Relaxed structures from a DFT study of an ordered monolayer of the carboxylic acid C9H18O2 (R-COOH → RCOO* + H*, R = octyl, H* on a surface anion) on bare Cu2O(111)

They can include metastable forms, forms that only their symmetry keeps from distorting, and reference structures, such as a clean host or a free molecule. Many lattices were held, and may come from another functional. Learned potentials proposed many of the starting structures, and made any amorphous part.

A slab (27 C, 32 Cu, 54 H and 22 O atoms), relaxed in rev-vdW-DF2 with the first 24 atoms held:
135
Lattice="0 10.3618 0 -5.9824 0 0 0 0 42" pbc="T T F"
O -2.482 1.739 1
O -5.474 6.92 1
Cu -1.04 2.603 1.627
Cu -4.031 7.784 1.627
Cu -2.604 0.077 1.687
Cu -3.858 2.662 1.716
Cu -5.595 5.258 1.687
Cu -0.867 7.843 1.716
O -5.477 3.472 2.111
O -2.486 8.653 2.111
Cu -2.011 4.684 2.224
Cu -5.002 9.865 2.224
O -0.15 0.395 3.472
O -3.141 5.576 3.472
Cu -5.933 3.676 3.914
Cu -2.941 8.857 3.914
Cu -4.649 1.229 4.211
Cu -1.657 1.218 4.158
Cu -4.649 6.399 4.158
Cu -1.658 6.41 4.211
Cu -3.211 3.872 4.253
Cu -0.219 9.053 4.253
O -3.14 2.11 4.836
O -0.149 7.291 4.836
O -3.218 9.061 5.75
O -0.282 3.805 5.754
Cu -0.245 2.103 6.534
Cu -4.797 4.701 6.5
Cu -1.748 4.708 6.482
Cu -3.233 7.407 6.635
Cu -3.284 2.069 6.687
Cu -0.184 7.343 6.686
Cu -1.769 9.819 6.67
Cu -4.632 9.854 6.682
O -3.27 5.595 7.104
O -0.213 0.354 7.215
O -3.417 2.017 8.52
O -0.188 7.433 8.51
Cu -0.295 5.614 8.811
Cu -4.414 8.252 8.821
Cu -3.177 0.077 8.851
Cu -4.934 2.983 8.937
Cu -1.89 3.005 8.868
Cu -3.179 5.888 8.923
Cu -1.941 8.252 8.869
Cu -0.579 0.397 9.014
O -0.432 3.918 9.495
O -3.141 5.996 10.746
O -0.802 0.473 10.832
O -3.047 0.187 10.906
O -4.857 8.525 10.87
H -0.425 4.068 11.022
O -1.813 7.824 10.974
H -5.83 8.502 11.028
H -4.493 9.39 11.181
C -2.486 6.855 11.445
C -1.922 0.38 11.459
O -4.42 3.095 11.899
O -0.401 4.233 12.045
C -5.259 3.714 12.553
C -2.633 6.619 12.933
C -1.824 0.548 12.96
H -2.766 5.532 13.049
H -5.681 0.959 13.065
H -2.131 1.592 13.167
H -3.599 7.087 13.214
H -0.111 9.614 13.183
H -0.537 6.831 13.411
H -2.591 10.266 13.426
C -0.423 0.259 13.514
C -1.515 7.109 13.847
H -1.53 8.208 13.922
C -5.151 3.975 14.042
H -3.024 3.672 14.24
H -5.123 5.071 14.184
H -3.989 2.226 14.498
H -0.116 3.644 14.509
C -3.958 3.309 14.707
C -0.344 0.316 15.041
H -4.158 0.283 15.134
H -1.664 5.381 15.12
C -1.661 6.481 15.235
H -4.915 9.057 15.264
H -0.476 1.359 15.389
H -1.187 10.105 15.479
C -5.013 10.111 15.588
H -2.653 6.744 15.656
H -5.56 6.753 15.763
C -3.918 3.541 16.216
C -0.574 6.873 16.234
H -3.893 4.628 16.429
H -1.788 3.279 16.457
H -0.669 7.945 16.485
H -2.719 1.789 16.609
H -4.856 3.162 16.671
C -2.723 2.862 16.88
C -4.901 10.186 17.112
H -2.747 9.968 17.214
H -0.516 4.972 17.26
H -4.926 0.883 17.432
H -3.636 8.447 17.363
C -0.624 6.043 17.517
H -5.796 9.717 17.567
C -3.647 9.511 17.671
H -1.628 6.145 17.975
H -4.536 6.311 18.087
C -2.692 2.993 18.401
C -5.541 6.423 18.543
H -0.553 2.79 18.629
H -1.429 1.261 18.689
H -2.706 4.064 18.684
H -3.618 2.555 18.824
H -5.645 7.494 18.798
C -1.472 2.315 19.025
C -3.538 9.601 19.194
H -1.375 9.345 19.325
H -3.537 0.302 19.496
H -2.296 7.832 19.487
H -5.492 4.522 19.563
C -2.295 8.904 19.746
H -4.443 9.16 19.652
C -5.609 5.59 19.822
H -0.637 5.689 20.264
H -3.538 5.85 20.455
C -1.448 2.36 20.553
H -0.067 0.691 20.825
H -5.264 2.286 20.803
H -2.232 8.984 20.843
H -2.338 1.833 20.946
H -1.543 3.409 20.888
C -4.557 5.979 20.858
C -0.18 1.741 21.141
H -4.663 7.035 21.159
H -4.635 5.361 21.767
H -0.188 1.762 22.242
